HfTa2Se6 in C2/m / r2SCAN+rVV10 / optical dielectric constant (real part, 633 nm) -0.37 / ε″(633 nm) 9.7